Calculated properties

Crystal; Space group; System; Functional; Remark; Shortest interatomic contact [Å]
Al2Ge2O7; C2/c; -; DFT (r2SCAN); -; 1.708
monoclinic Y2PdGa2; C2/m; -; DFT (r2SCAN); -; 2.529
trigonal NaLi2LaP2(10-10) surface; P-3m1; 11.1 Å film; hybrid DFT (HSE06); doubtful: two programs disagree under PBEsol; 2.369
monoclinic MoIr5; C2/m; -; DFT (r2SCAN); -; 2.690
monoclinic Ti2Ta2Nb2C3; C2/m; -; DFT-PBEsol; -; 2.114
monoclinic Zr2Ti3Ge4; P2_1/c; -; DFT (r2SCAN); -; 2.538
monoclinic BaSrRhO3; C2/m; -; DFT (r2SCAN); -; 1.931
monoclinic Pd3Ni7; C2/m; -; DFT-PBEsol; -; 2.500